Ca2FeN2 (space group C2/m, monoclinic) by r2SCAN meta-GGA (remark: not the ground state) -> density of states within about 0.4 eV of the Fermi level 0.237 states/eV per atom, spin polarisation near the Fermi level -31.18 %, largest spin moment on one atom 1.723 μB